First-principles data

Task: estimate the SevenNet-0 (machine-learned potential) result for TlBiF4 (P-421m).
Answer: enthalpy of formation -2.20 eV/atom